α-cristobalite SiO2(101) with 4.9 single silanols per nm², band of the bend of OH bonded to Si (mixed with the Si-O stretch of OH bonded to Si; motion of the slab's own bonds; the higher in wavenumber of 2 such; one mode per cell) at the reacting site after the step Mg-O-H* + HfCl4 → Mg-O-HfCl3* + HCl (earlier: MgCp2 binds at O-H and loses Cp as CpH, then H2O replaces the grafted group's Cp with OH, releasing CpH), 1.6 nm² cell by PBEsol (remark: such values missed their lab check in r2SCAN+rVV10; the product may have lower forms) → harmonic normal-mode frequency 954 1/cm
HfO2 (space group Pca21), C on O's site next to Mg on Hf's site, charge +2, at a 3-fold site of O, C1 symmetry, local vibrational mode: the 2nd highest of 3, mainly a stretch of O-C by PBEsol at r2SCAN's lattice (remark: its lab check passed, but had no case like this) → mode frequency (harmonic) 1184 1/cm
Si(100)-(2×1)-H phase with all dimers doubly occupied as H–Si–Si–H, band of the O-C stretch of CH3 bonded to O (mixed with the symmetric Hf-O stretch of O bonded to C and Hf; the higher in wavenumber of 2 such; one mode per cell) at the reacting site after the step Si-H* + Hf(OMe)4 → Si-Hf(OMe)3* + MeOH, 1.2 nm² supercell by r2SCAN+rVV10 (remark: the product may have lower forms) → harmonic normal-mode frequency 1223 1/cm, harmonic wavenumber with deuterium substituted for hydrogen 1219 1/cm
β-Si3N4(0001) with surface densities of 6.0 nm⁻² for NH2 and 6.0 nm⁻² for NH, band of the rock of NH2 bonded to Si (mixed with the bend of NH bonded to two Si; the lower in wavenumber of 2 such; one mode per cell) at the reacting site before the step N-MoF5* + N2H4 → N-MoF4(NHNH2)* + HF (earlier: MoF6 binds at N-H and loses F as HF; one surface proton had also moved), 1.5 nm² supercell by r2SCAN+rVV10 (remark: such values missed their lab check in r2SCAN+rVV10) → harmonic normal-mode frequency 811 1/cm